First-principles data

trigonal indium aluminum arsenide (In₃AlAs₄) in P3m1, trigonal, +0.75% biaxial strain parallel to (0001) / DFT (r2SCAN) (remark: without LO-TO splitting) / highest Γ-point phonon frequency: 351 1/cm
rhombohedral Ti₃N₄ (titanium(IV) nitride) in R3̄m, rhombohedral / PET-OMAD-S (machine-learned potential) / lowest optical phonon frequency at Γ (imaginary shown as negative): 41.98 1/cm
cubic CuSnBi intermetallic in F4̄3m, cubic, at a pressure of 3 GPa / hybrid DFT (HSE06) (remark: without LO-TO splitting) / highest Γ-point phonon frequency: 120 1/cm
rhombohedral Cl1 H6 I1 O2 in R3m, rhombohedral, (0001) plane strained biaxially by -3%, remaining dimensions unchanged / HSE06+BSE / ground-state direct-exciton binding energy: 0.687 eV / lowest optically allowed excitonic transition energy: 4.995 eV / real part of the complex refractive index at 589 nm with excitonic effects: 1.824
trigonal aluminum tantalum carbide (Al₂TaC₃) in P3̄m1, trigonal / hybrid DFT (HSE06) / calculated electronic band gap: 0.00 eV
Ag2B2SeS3 in P1 / DFT (PBEsol) / longitudinal wave speed c_L in a polycrystal: 3.426 km/s / transverse acoustic velocity v_T in polycrystalline form: 1.892 km/s / θ_D^el: 232.3 K
tetragonal Ge4 Hf1 Ta2 V4 Zr1 in I4mm, tetragonal / SCAN / cell volume per atom: 15.6 Å3/atom
trigonal barium disilicide in P3̄m1, trigonal, at a pressure of 4 GPa / DFT (r2SCAN) / average v_F: 5.889 10⁵ m/s / free-carrier plasma energy averaged over all directions: 4.004 eV / Drude plasma frequency for light polarized in the basal plane: 4.309 eV / bare c-axis plasma frequency ω_p,c: 3.311 eV / ρ_0λ averaged over transport directions: 22.13 10⁻¹⁶ Ω m² / in-plane ρλ product: 19.92 10⁻¹⁶ Ω m²